DFT results

LDA run on SbBP2 (P3m1) finished: density of states within about 0.4 eV of the Fermi level = 0.275 states/eV per atom
WC run on Pb3CdSn2Se6 (Cmmm) (remark: doubtful) finished: density of states within about 0.4 eV of the Fermi level = 0.070 states/eV per atom
GGA-PBE run on Au (Fm-3m) finished: density of states within about 0.4 eV of the Fermi level = 0.282 states/eV per atom
GGA-PBEsol run on Ba5Bi3 (P63/mcm) (remark: doubtful) finished: density of states within about 0.4 eV of the Fermi level = 0.454 states/eV per atom
LAK run on Ti2ZrMoS8 (C2/m) finished: density of states within about 0.4 eV of the Fermi level = 0.376 states/eV per atom
r2SCAN+rVV10 run on TaWMo2S8 (Imm2) finished: density of states within about 0.4 eV of the Fermi level = 0.199 states/eV per atom
GGA-PBE run on Pd6Ge2Si (P-62m), P-62m configuration, 50% heteroatomic pairs finished: density of states within about 0.4 eV of the Fermi level = 0.244 states/eV per atom
rev-vdW-DF2 run on Nb3Al3C5 (P63/mmc) finished: density of states within about 0.4 eV of the Fermi level = 0.302 states/eV per atom